LiOsI6 in R-3m, at 1 GPa by AM05 (remark: doubtful: the cells may be in different spin or electronic states, so their differences needn't come from the stated change) -> net magnetic moment μ 0.3 μB/atom
Hf₃FeRh₂ in P4/mmm, tetragonal by MS-B86bl (remark: doubtful) -> net magnetic moment μ 0.2 μB/atom
MnIr₂Al₃ in P4/mmm, tetragonal, -1.2% biaxial strain in the (110) plane by DFT (PBEsol) -> net magnetic moment μ 0.3 μB/atom
Co₃CuTi₂ in P3m1, trigonal, at 4.5 GPa by GAM -> net magnetic moment μ 0.8 μB/atom
Fe6Ga2N in P4/mmm, +2.4% biaxial strain in the (001) plane by DFT (PBEsol) -> net magnetic moment μ 1.0 μB/atom
VFe₂Pt₂ in C2/m, monoclinic, -1% uniaxial strain along [010] by DFT (PBEsol) (remark: doubtful) -> net magnetic moment μ 0.9 μB/atom
Co₃Cu₂Pd₂Ni in P4̄m2, tetragonal by DFT (PBEsol) -> net magnetic moment μ 0.8 μB/atom
MnRhCl₆ in C2, monoclinic, spins parallel by LDA+U -> net magnetic moment μ 0.5 μB/atom
TaWIr₃Co₃ in Amm2, orthorhombic, at 5 GPa by hybrid DFT (HSE06) -> net magnetic moment μ 0.4 μB/atom
CrTaN₂ in Cm, monoclinic by TM -> net magnetic moment μ 0.0 μB/atom
MnH₂ (manganese dihydride) in I4/mmm, tetragonal, at 5 GPa by rVV10 (remark: not the ground state) -> net magnetic moment μ 0.0 μB/atom
TaMnNiRh in I4̄m2, tetragonal, on the lattice of TaMnIrRh by DFT-LDA -> net magnetic moment μ 0.0 μB/atom